DFT results

According to r2SCAN+rVV10, the reaction O-Hf(C5H5)(NMe2)2* + H2O + H2O → O-Hf(C5H5)(NMe2)(OH)* + HNMe2 + H2O (co-reactant's ligand exchange; following O-H* + HfCp(NMe2)3 → O-Hf(C5H5)(NMe2)2* + HNMe2; the grafted Hf is bonded to one O of the surface) on OH-terminated α-cristobalite SiO2(101), 4.9 single SiOH/nm² (1.63 nm² simulation cell) has a zero-point correction to the activation barrier (from the adsorbed state) of -0.06 eV, a zero-point correction to the transition-state energy (relative to the separated reactants) of 0.10 eV, a zero-point correction to the co-adsorption energy of both molecules before reaction of 0.17 eV and a zero-point correction to the reaction energy (from the separated reactants to the separated products) of 0.04 eV.

According to r2SCAN+rVV10, the etch step (*Si)GeF3 + HF(g) → *SiH + GeF4(g) (HF breaking the last Ge-Si back bond) on Si(111) surface with each topmost Si atom bonded to one H atom (lateral cell size: 1.15 nm²) has a zero-point correction to the activation barrier (from the adsorbed state) of -0.14 eV, a zero-point correction to the transition-state energy (relative to the separated reactants) of -0.08 eV, a zero-point correction to the adsorption energy before reaction of 0.06 eV and a zero-point correction to the reaction energy (from the separated reactants to the separated products) of 0.01 eV.